Computed values

When a surface Zr atom (bonded to 6 O, and to O of the adsorbate; 1.7 Å below the adsorbate-free surface's top heavy atom) beside intact adsorbed MeOH on hydroxylated monoclinic ZrO2(-111), with 4.5 bridging OH per nm² (coverage 0.75 per nm²) is calculated with PBEsol ΔSCF on r2SCAN+rVV10 geometries (remark: its lab check passed, but had no case like this; its calibration, in a metal, may not carry over; a bond of the surface opens; less sure for a transition metal in a compound), the Zr 3d5/2 BE (vs. E_vac of the adsorbate-free surface, one-point calibration to experiment) is 185.83 eV.